Computed values

Q: What does r2SCAN give for BaCuF6 (P-1)?
A: The spacing between the uppermost valence band and the next one of like spin is 0.36 eV.

Q: What does HSE06 give for Ra$_2$Fe$_2$OSe$_2$F$_2$ (I4/mmm, no. 139)?
A: The calculated minimum vertical gap between the valence and conduction bands is 3.17 eV and the calculated SOC-corrected band gap is 3.13 eV.

Q: What does r2SCAN give for Ti$_5$Sn$_3$Si (titanium tin silicide) (P6$_3$/mcm, no. 193)?
A: The Ti 3d partial density of states at the Fermi level per eV per Ti atom is 1.02, the Sn 5s partial density of states at the Fermi level per eV per Sn atom is 0.007, the Sn 5p partial density of states at the Fermi level per eV per Sn atom is 0.10 and the Si 3p partial density of states at the Fermi level per eV per Si atom is 0.15.

Task: estimate the r2SCAN result for intermetallic Ca$_2$AuIn$_7$ (P$\bar{4}$m2, no. 115).
Answer: reflectance (λ = 450 nm) 69 %, reflectance (λ = 550 nm) 65 %, reflectance (λ = 633 nm) 63 % and reflectance (λ = 650 nm) 63 %